Computed values

Task: estimate the PET-MAD-S 1.6 (machine-learned potential) result for RbTi2CP in P4mm, #99.
Answer: lowest optical phonon at the zone centre (negative if imaginary) 70.73 cm⁻¹

Q: What does GFN1-xTB (tight binding) give for ordered Sn0.2Ge0.4Si0.4 in R3m, #160 (-2.4% (0001) biaxial strain)?
A: The volume is 24.0 Å³ per atom.

Q: What does DFT (PBEsol) give for Cu2PdH2 in I4/mmm?
A: The energy of formation is 0.00 eV per atom.

Q: What does PET-OMat-S (machine-learned potential) give for zirconium(IV) nitride in I-43d, #220?
A: The energy of formation is -1.47 eV per atom.

Task: estimate the r2SCAN+rVV10 result for GeIn2S2Te2 in Imm2 (remark: doubtful: it includes the strain energy of another functional's geometry).
Answer: energy of formation -0.31 eV per atom

Q: What does RPBE+U give for FeAl2F9 in P-3m1, #164 (+2% (0001) biaxial strain)?
A: The net moment is 0.42 μB per atom.

Q: What does DFT (r2SCAN) give for HfTiSn2S8 in C2/m, #12 (strained +4.5% in shear between [100] and [010])?
A: The mean distance to the nearest neighbour is 2.493 Å, the shortest distance from Hf to its first shell of neighbours is 2.528 Å and the longest distance from Hf to its first shell of neighbours is 2.581 Å.

Task: estimate the SevenNet-l3i5 (machine-learned potential) result for WO3 in Pm-3m (-1.6% uniaxial strain along [001]).
Answer: energy relative to the unstrained cell 7.078 meV/atom and uniaxial stress, positive in tension -10.08 GPa